Calculated properties

a-InGaZnO (In:Ga:Zn = 2:1:2), Zn atom (neighbours O at 1.92, 1.96 and 1.97 Å; H at 1.87 Å; nearest metal In at 2.96 Å; 1.87 Å from the defect) at an O vacancy holding one H (charge +1; as H on metal; the missing O was bonded to 2 In and 1 Zn; nearest metals In at 2.0 Å, Zn at 2.1 Å, In at 2.1 Å, Zn at 2.9 Å and Ga at 3.6 Å)
functional: r2SCAN
remark: not checked against measurements; a learned potential made the glass; without the cell's charged background, about 0.2 eV higher per unit of positive charge; with the core hole its sign may differ
initial-state Zn 1s binding-energy shift (relative to its element's mean in the defect-free film): 0.80 eV
initial-state Zn 1s binding-energy shift (relative to the same atom without the defect): 0.97 eV